First-principles data

PBEsol on HSE06 geometries run on rutile SnO2 in P42/mnm, Pd on Sn's site, charge -1, spin 1/2, about C2h symmetry, nucleus: Sn with 6 O at 2.05 to 2.08 Å, 3.69 Å from the atom with the most spin, mean of 4 alike (remark: the isotropic part lacks core polarization) finished: isotropic component of the tin-119 hyperfine tensor = -217 MHz, A_dip(¹¹⁹Sn) (A∥ = A_iso + 2A_dip) = -1.81 MHz